We ran r2SCAN meta-GGA on Mg3NSb (Pm-3m) and found that its lowest q = 0 optical phonon frequency ν_opt (minus sign if imaginary) is 156.0 cm^-1, its directionally averaged lattice thermal conductivity κL at room temperature is 9.138 W/m·K and its κl,avg (300 K, no isotope scattering) is 9.392 W/m·K. When Ba2ErPO6 (Fm-3m, cubic) is calculated with GGA-PBEsol, the density of states N(E) averaged over approximately EF ± 0.2 eV is 0.906 states/eV per atom, the degree of spin polarisation around EF is -100 % and the highest spin moment of any atom is 2.809 μB. When YScS2 (P4/mmm, tetragonal) is calculated with GGA-PBEsol, the density of states N(E) averaged over approximately EF ± 0.4 eV is 0.494 states/eV per atom, the Hill-averaged shear modulus GH is 51.87 GPa, the Hill Young's modulus EH is 133.7 GPa, the Γ-point frequency of the computational cell's topmost phonon branch is 345.0 cm^-1, the ΔH_mix relative to ScS (Fm-3m) and YS (Fm-3m) is 41.74 meV/atom and the Poisson's ratio (Hill) is 0.288. We ran DFT-LDA on Ga3AlAs3Sb (R3m, rhombohedral) (+1.2% shear deformation between [0001] and [1-100]) and found that its energy difference ΔE with respect to the unstrained lattice is 0.367 meV/atom and its shearing stress (τ) is 0.421 GPa. When ScGeSbS4 (R3m) is calculated with r2SCAN+rVV10, the electron band mass is 0.96 m_e. We ran PET-OMat-S+D3(BJ) (machine-learned potential) on HfS3 (P21/m) (remark: without LO-TO splitting) and found that its ω_max(Γ) is 520 cm^-1. As measured, HfS3 (P21/m) has a highest zone-centre phonon of 527 cm⁻¹ (298 K, Ag mode, Raman). We ran GGA-PBEsol on TlPbGaF6 (P3, trigonal) and found that its static relative permittivity is 14. We ran r2SCAN meta-GGA on CsRb2BiF6 (R3) and found that its lowest q = 0 optical phonon frequency ν_opt (minus sign if imaginary) is 62.26 cm^-1.